Computed values

hybrid DFT (HSE06) gives Ta_Nb in Cs₂NbBr₂I₄ (space group I4/mmm, tetragonal) (on 1 of 4 sublattice sites) (remark: doubtful: it includes the strain energy of another functional's geometry) a substitution energy of 0.0 eV.
optPBE-vdW gives Pb substituting for Ti in Ti2ZnN (space group P63/mmc) (1 in 16) a substitution energy of 3.3 eV.